First-principles data

| Crystal | Case | Method | Remark | Result |
|---|---|---|---|---|
| amorphous SiO2 surface bearing 4.1 OH groups per nm² | reaction O-[C6H15Si]* + MoCl5 → O-MoCl4* + [C6H15Si]Cl at a full inhibitor layer of butyl(dimethylamino)dimethylsilane (bound by SiMe2(nBu)(NMe2) + H* → SiC6H15* + C2H7N; 2.1 per nm²), 1.45 nm² supercell | r2SCAN+rVV10 | not checked against measurements; one patch of a glass that a learned potential made; the slab has a lower form | E(adsorbed products) − E(separated reactants) 0.60 eV |
| amorphous InGaZnO4 cooled from the melt at 3 K/ps | Zn atom (bonded to 4 O; 3.95 Å from the defect) at an O vacancy (charge 0; the missing O was bonded to 2 In, 1 Ga and 1 Zn; nearest metals Zn at 1.5 Å, In at 1.9 Å, Ga at 2.1 Å, In at 3.0 Å and Ga at 3.6 Å) | LAK on r2SCAN geometries | such values missed their lab check; a learned potential made the glass; includes a lasting rearrangement of the glass | C_Q(⁶⁷Zn) -25.6 MHz |